DFT results

r2SCAN ΔSCF on r2SCAN+rVV10 geometries predicts that a C atom (in C6H5S; bonded to H and 2 C, and to Mo of the surface; C-C 1.43 to 1.44 Å, C-surface Mo 2.55 Å; one of 2 alike) of reacted PhSH (split into C6H5S (on Mo) and H (on Mo)) on bare Mo(110) slab (adsorbed at an areal density of 0.89/nm²) (remark: its lab check passed, but had no case like this; other products may be lower) has a BE(C 1s) relative to the Fermi edge with single-line experimental calibration of 284.68 eV.

r2SCAN ΔSCF on r2SCAN+rVV10 geometries gives a C atom (bonded to 2 H, O and C) of intact adsorbed EtOH on a-HfO2 (6.7 OH/nm²) (adsorbed at an areal density of 0.84/nm²) (remark: its lab check passed, but had no case like this; one small patch, and a learned potential made the glass) a binding energy Eb of the carbon 1s level with respect to the vacuum level of the surface without adsorbates (calibrated to one measured line) of 291.41 eV.

r2SCAN ΔSCF on r2SCAN+rVV10 geometries gives a C atom (in CH3; bonded to 3 H, and to Si of the surface) of reacted AlHMe2 (split into CH3Al (on Co and Si), H (on Co and Si) and CH3 (on Si)) on bare CoSi2(111), ending in a Si-Co-Si trilayer (coverage 0.91 per nm²) (remark: its lab check passed, but had no case like this; other products may be lower) a BE(C 1s) relative to the Fermi edge with single-line experimental calibration of 283.21 eV.

r2SCAN ΔSCF on r2SCAN+rVV10 geometries gives a C atom (in C2H2; bonded to H and C, and to Si of the surface) of reacted C2H2 (inserted into a surface Si-O bond) on a-SiO2 (4.1 OH/nm²) (adsorbed at an areal density of 0.69/nm²) (remark: its lab check passed, but had no case like this; one small patch, and a learned potential made the glass; the surface is metastable, as it has a lower form; other products may be lower) a binding energy Eb of the carbon 1s level with respect to the vacuum level of the surface without adsorbates (calibrated to one measured line) of 289.92 eV.

RPBE ΔSCF on r2SCAN+rVV10 geometries predicts that a C atom (bonded to O and 2 C; one of 4 alike) of gaseous bis(hexafluoroacetylacetonato)palladium (Pd(hfac)2) (isolated molecule) (remark: its lab check passed, but lacked some of these elements) has a binding energy Eb of the carbon 1s level with respect to the vacuum level on a scale anchored to one measured peak of 293.38 eV and a C 1s XPS peak shift in binding energy, referenced to C with 4 bonded H neighbours in CH4 vapour of 2.54 eV.

RPBE ΔSCF on r2SCAN+rVV10 geometries gives a C atom (bonded to 3 H and N; one of 8 alike) of intact adsorbed Zr(NMe2)4 on bare Ru(0001) slab (adsorbed at an areal density of 0.99/nm²) (remark: its lab check passed, but had no case like this) a BE(C 1s) relative to the Fermi edge with single-line experimental calibration of 285.41 eV.

RPBE ΔSCF on r2SCAN+rVV10 geometries predicts that a C atom (bonded to 2 H, C and S; one of 2 alike) of gaseous diethyl sulfide (Et2S) (one molecule in free space) has a binding energy Eb of the carbon 1s level with respect to the vacuum level on a scale anchored to one measured peak of 291.01 eV and a C 1s XPS peak shift in binding energy, referenced to C with 4 bonded H neighbours in CH4 vapour of 0.17 eV.

r2SCAN ΔSCF on r2SCAN+rVV10 geometries gives a C atom (in CH3; bonded to 3 H, and to 3 Co of the surface) of reacted SiMe3Cl (split into C2H6Si (on Co), CH3 (on Co) and Cl (on Co)) on bare Co(0001) slab (adsorbed at an areal density of 1.19/nm²) (remark: its lab check passed, but had no case like this; other products may be lower) a BE(C 1s) relative to the Fermi edge with single-line experimental calibration of 283.83 eV.

r2SCAN ΔSCF on r2SCAN+rVV10 geometries predicts that a C atom (bonded to 3 H and C; 2.1 Å above the adsorbate-free surface's top heavy atom) of intact adsorbed InEt3 on bare amorphous InGaZnO4 (coverage 0.86 per nm²) (remark: its lab check passed, but had no case like this; one small patch, and a learned potential made the glass; at best metastable, as a reacted form is lower) has a binding energy Eb of the carbon 1s level with respect to the vacuum level of the surface without adsorbates (calibrated to one measured line) of 290.04 eV.

r2SCAN ΔSCF on r2SCAN+rVV10 geometries gives a C atom (bonded to 2 H and 2 C; 2.9 Å above the adsorbate-free surface's top heavy atom) of intact adsorbed BuSH on bare Si(100), with buckled dimers (p(2×2)) (coverage 0.85 per nm²) (remark: its lab check passed, but had no case like this) a binding energy Eb of the carbon 1s level with respect to the vacuum level of the surface without adsorbates (calibrated to one measured line) of 290.16 eV.

r2SCAN ΔSCF on r2SCAN+rVV10 geometries predicts that a C atom (bonded to H and 2 C, and to Ru of the surface; one of 2 alike) of intact adsorbed thiophene on clean RuAl(110) surface (adsorbed at an areal density of 1.00/nm²) (remark: its lab check passed, but had no case like this; at best metastable, as a reacted form is lower) has a BE(C 1s) relative to the Fermi edge with single-line experimental calibration of 284.12 eV.

PBEsol ΔSCF on r2SCAN+rVV10 geometries predicts that a C atom (in a molecule with no bond to the surface; bonded to H and 2 C) of intact adsorbed acetylacetone (enol) on hydroxylated α-Al2O3(0001), with 15.3 bridging OH per nm² (coverage 0.73 per nm²) has a binding energy Eb of the carbon 1s level with respect to the vacuum level of the surface without adsorbates (calibrated to one measured line) of 289.39 eV.

r2SCAN ΔSCF on r2SCAN+rVV10 geometries gives a C atom (bonded to 3 H and Si; one of 3 alike) of intact adsorbed SiMe3(NMe2) on Ir(111) surface with a 1/4 ML (2×2) oxygen overlayer in fcc hollow sites (adsorbed at an areal density of 0.98/nm²) (remark: its lab check passed, but had no case like this; at best metastable, as a reacted form is lower) a BE(C 1s) relative to the Fermi edge with single-line experimental calibration of 283.79 eV.